{"formula": "barium triselenide", "sg": "P-421m", "case": "biaxial ε∥ = +0.75%, (001) plane", "xc": "DFT-r2SCAN", "out-of-plane strain ε⊥ for the (001) orientation [%]": -0.487}
{"formula": "AlVSe4", "sg": "I-4", "case": "-1.2% biaxial strain in the (001) plane", "xc": "DFT-PBEsol", "out-of-plane strain ε⊥ for the (001) orientation [%]": 0.936}
{"formula": "CN2Nb4", "sg": "I4/mmm", "case": "biaxial ε∥ = +0.75%, (001) plane", "xc": "DFT-r2SCAN", "out-of-plane strain ε⊥ for the (001) orientation [%]": -0.377}
{"formula": "AgAl10CuNb2Ta2", "sg": "I4/mmm", "case": "biaxial ε∥ = +3%, (001) plane", "xc": "DFT-PBE", "out-of-plane strain ε⊥ for the (001) orientation [%]": -2.104}